Computed values

Se at the S position (SeS) (site 1 of 4) in TiMo₂TaS₈ (P-6m2, hexagonal) (x_Se = 12.5%) was studied in r2SCAN+rVV10, where its lattice constant a equals 3.267 Å, its unit-cell parameter c equals 24.72 Å, its mean distance between the dopant and its 3 nearest neighbours equals 2.529 Å and its change in average atomic volume equals 1.517 %.
Cu at the Fe position (CuFe) (next to 8 Fe) in Fe₅Co₃ (R-3m, rhombohedral) (substituted fraction x = 1/20) was studied in r²SCAN, where its lattice constant a equals 4.014 Å, its unit-cell parameter c equals 19.66 Å, its mean distance between the dopant and its 8 nearest neighbours equals 2.472 Å and its change in average atomic volume equals 0.334 %.